Calculated properties

Sr2HfGeO6 [Fm-3m] / MACE-MPA-0 (machine-learned potential) / volume: 12.6 Å³ per atom
ZrGeSi2O8 [Cmm2] / MACE-MPA-0 (machine-learned potential) / formation energy: -2.58 eV per atom
VW2MoSi8 [P2/m] / DFT-PBE / density of states within about 0.4 eV of the Fermi level: 0.255 states/eV per atom
ordered Hg0.5Zn0.5Te [P3m1], +1% uniaxial deformation along [0001] / PET-OMat-S (machine-learned potential) / volume: 33.3 Å³ per atom
Na6Cl5Br [Cmmm], -1% (010) biaxial strain / rev-vdW-DF2 / electron effective mass: 0.38 electron masses
W2MoO9 [P4/mmm] / DFT (r2SCAN) / calculated band gap: 0.17 eV
γ-Na2Si2O5 [I4_1/a] / HSEsol / calculated smallest direct gap: 5.788 eV
LiScS2 [R-3m], (0001) biaxial strain, ε∥ = -3%, ε⊥ = 0 / DFT-PBEsol (remark: without LO-TO splitting) / highest zone-center phonon: 388 cm⁻¹
Li7TaO6 [R3], +3% uniaxial strain along [0001] / DFT (LDA) / mean transverse strain: -0.826 %
AuCuSn2 [P-3m1], -1.6% (0001) biaxial strain / DFT (LDA) / volume: 19.3 Å³ per atom
LiMnAs [P4/nmm], -0.5% (001) biaxial strain / PET-OMat-S (machine-learned potential) / energy relative to the unstrained cell: 0.305 meV/atom / mean in-plane stress, positive in tension: -0.615 GPa
K2Li2GeSe4 [Fddd] / HSEsol / calculated band gap: 2.24 eV
Fe8PtNi3 [P-3m1], -1.5% uniaxial deformation along [0001] / EAM (force field) / volume: 11.6 Å³ per atom
L12 YIn3 / PET-OMat-S (machine-learned potential) / lowest optical phonon at the zone centre (negative if imaginary): 87.47 cm⁻¹
RuPd2NiSi4 [Pm], -1.2% uniaxial deformation along [100] / DFT-PBE / volume: 14.0 Å³ per atom
RbI [Fm-3m], in the RbBr lattice / GW (G₀W₀@LDA) / calculated band gap: 6.19 eV; vs experimental value: unstrained RbI (NaCl structure, Fm-3m): band gap = 6.3 eV